HISS + one-dimensional multiphonon theory with HSE06 coupling gives antisite N on the B sublattice in cubic BN (#216) (spin magnetic moments of 1 and 0 μB in charge states +1 and 0, respectively) (remark: from an extrapolated curve; other routes probably dominate; depends on where the coupling is taken; such values missed their lab check badly, and real capture can be far faster) a direct multiphonon capture cross-section at 300 K (electron capture at charge +1) of 2.9e-22 cm².

r2SCAN+rVV10 on rev-vdW-DF2 geometries predicts that an ordered monolayer of the alcohol C18H38O (R-OH → RO* + ½ H2, R = octadecyl) on clean Rh(111) (molecules packed at 5.36 per nm², 1 to a cell) (remark: this kind of calculation missed its lab check; such changes were mostly too negative) has a change in work function on coating of -1.56 eV.